InGa3PNBi2 (Pmm2) was studied in PET-OMAD-S (machine-learned potential), where its ΔEf equals -0.03 eV atom⁻¹.

C₄H₄I₂ (P-1) was studied in SevenNet-0 (machine-learned potential) (remark: doubtful: it includes the strain energy of another functional's geometry), where its ΔEf equals 0.03 eV atom⁻¹.

the magnesium vanadium hydride MgVH₆ (R-3m) was studied in GAM (remark: doubtful: it includes the strain energy of another functional's geometry), where its ΔEf equals 0.61 eV atom⁻¹.

Within r²SCAN, the Mo-Fe-Ir compound MoFeIr₂ (P4/mmm) is found to have a ΔEf of -0.06 eV atom⁻¹.

the Cr-Ni compound CrNi (P4/mmm) was studied in RPA@PBEsol (remark: doubtful: it includes the strain energy of another functional's geometry), where its ΔEf equals 0.05 eV atom⁻¹.

Within WC, Ag₂SrSiTe₄ (I222) is found to have a ΔEf of -0.44 eV atom⁻¹.

1T''-VTe₂ (C2/m) was studied in HSE (remark: doubtful: it includes the strain energy of another functional's geometry), where its ΔEf equals -0.40 eV atom⁻¹.

AgPS3 (Immm) was studied in PET-OMat-S (machine-learned potential), where its ΔEf equals -0.04 eV atom⁻¹.

Within SCAN+rVV10, the Ta-V-Cr-Mn compound Ta₆VCrMn₈ (I4/mmm) (remark: doubtful: it includes the strain energy of another functional's geometry) is found to have a ΔEf of -0.10 eV atom⁻¹.

ordered ScAgCuIn₀.₅Ga₀.₅ (P-4m2) was studied in r²SCAN, where its ΔEf equals -0.32 eV atom⁻¹.

the magnesium scandium selenide MgSc₂Se₄ (P-42m) was studied in r²SCAN, where its ΔEf equals -1.59 eV atom⁻¹.

Within r²SCAN, the sodium thallium indium bromide Na₂TlInBr₄ (P-1) (remark: doubtful: it includes the strain energy of another functional's geometry) is found to have a ΔEf of -1.38 eV atom⁻¹.

Ir4Bi4TeS3 (R3) was studied in MACE-MPA-0+D3(BJ) (machine-learned potential), where its ΔEf equals -0.31 eV atom⁻¹.

the copper bismuth selenide Cu₃BiSe₄ (P-43m) was studied in GGA-PBEsol, where its ΔEf equals -0.15 eV atom⁻¹.

Within GGA-PBEsol, the Mg-Ni-In compound Mg₅NiIn (P4/mmm) is found to have a ΔEf of -0.08 eV atom⁻¹.

Within PET-OMat-S (machine-learned potential), the V-Cr-Ru compound V₄CrRu₃ (P4/mmm) is found to have a ΔEf of -0.25 eV atom⁻¹.

Within GGA-PBEsol, Cu3Au-type Ni₃Pt (spins ferromagnetic) is found to have a ΔEf of -0.06 eV atom⁻¹.

Zn₃S₂Te (P6₃mc) was studied in HSE, where its ΔEf equals -0.76 eV atom⁻¹.

the Rh-Ga compound Rh₈Ga (I4/mmm) was studied in r²SCAN, where its ΔEf equals -0.10 eV atom⁻¹.

Within HSE, the yttrium hafnium antimonide YHfSb (P4/nmm) (remark: doubtful: it includes the strain energy of another functional's geometry) is found to have a ΔEf of -0.88 eV atom⁻¹.

Within DFT-LDA, the cobalt indium tin antimonide Co₂In₂SnSb (R3m) is found to have a ΔEf of 0.03 eV atom⁻¹.

Within r²SCAN, the Pd-Sn compound PdSn₃ (Pmmn) is found to have a ΔEf of -0.11 eV atom⁻¹.

the Pt-Co-Cu-Al compound PtCo₂CuAl₄ (R-3m) was studied in LAK (remark: doubtful: it includes the strain energy of another functional's geometry), where its ΔEf equals -0.47 eV atom⁻¹.

Within r²SCAN, the cobalt palladium germanide CoPd₃Ge₂ (P3m1) (remark: doubtful: it includes the strain energy of another functional's geometry) is found to have a ΔEf of -0.26 eV atom⁻¹.

Hf3S4Te2 (P-3m1) was studied in r²SCAN+D3(BJ), where its ΔEf equals -1.57 eV atom⁻¹.

the zirconium iridium bismuth antimonide Zr₆IrBiSb (P-62c) was studied in r²SCAN, where its ΔEf equals -0.69 eV atom⁻¹.

Within r²SCAN, C₃₆H₃₀S₆ (P-1) (remark: doubtful: it includes the strain energy of another functional's geometry) is found to have a ΔEf of -0.01 eV atom⁻¹.

ordered CsSrP₀.₅As₀.₅ (P4mm) was studied in LAK, where its ΔEf equals -0.91 eV atom⁻¹.

Within mBEEF, the hafnium titanium nitride HfTi₂N (Cmmm) is found to have a ΔEf of -1.06 eV atom⁻¹.

Ga4N2AsSb (P-4m2) was studied in WC (remark: doubtful: it includes the strain energy of another functional's geometry), where its ΔEf equals 0.01 eV atom⁻¹.

the V-Zr-Co compound V₂ZrCo₃ (P4/mmm) was studied in r²SCAN (remark: doubtful), where its ΔEf equals -0.17 eV atom⁻¹.

NaCa2GaO4 (I-42m) was studied in DFT-LDA, where its ΔEf equals -2.57 eV atom⁻¹.